Simulation summary

- Sn2Ge7C3 in Cm, no. 8: PBEsol (remark: doubtful: it relaxed to a cell whose proportions differ from the given one's by over 8%) density of states within about 0.4 eV of the Fermi level 0.089 states/eV per atom
- PtPd2Al in I4/mcm, Mn substituting for Pt, 1 in 8: r2SCAN density of states within about 0.4 eV of the Fermi level 0.474 states/eV per atom, spin polarisation near the Fermi level 0.92 %, net spin moment of the cell 4.85 μB, largest spin moment on one atom 4.246 μB
- ScPdGa in P-62m, no. 189: PET-OMat-S (machine-learned potential) elastic constant C44 54.87 GPa, Poisson's ratio (Hill average) 0.318, longitudinal speed of sound in a polycrystal 4.814 km/s, transverse speed of sound in a polycrystal 2.488 km/s, elastic Debye temperature 318.9 K
- (101) VW4Si3 surface in I4/mcm, no. 140, 6.4 Å film: HSE06 density of states within about 0.2 eV of the Fermi level 0.518 states/eV per atom
- HfVS2Se2 in Cm, sheet, 1 layer: PBEsol+SOC magnetic moment 0.2 μB per atom
- MgTiF6 in R-3, no. 148, Sb on the Ti site, 1 in 4: r²SCAN+D3(BJ)-ATM net spin moment of the cell 1 μB, largest spin moment on one atom 0.244 μB
- GdFeO3-type YVO3, H on the O site (4-fold site), 1 in 24: r²SCANh calculated gap between filled and empty levels 0.564 eV, net spin moment of the cell 17 μB, largest spin moment on one atom 1.873 μB
- (100) Ta3Mo5 surface in I4/mmm, no. 139, 11.2 Å film: vdW-DF2 work function 4.2 eV
- TbNi2Si2 in I4/mmm, no. 139, Ga on the Si site, 1 in 10: r2SCAN substitution energy 0.7 eV
- CoNi4Cu in P4/mmm, no. 123: EAM (force field) (remark: without LO-TO splitting) highest zone-center phonon 314 cm⁻¹
- Sc3AgIn2 in P4/mmm: PET-MAD-S 1.6 (machine-learned potential) volume 22 Å³ per atom
- AlIn3O4 in Amm2, no. 38: rSCAN formation energy -1.9 eV per atom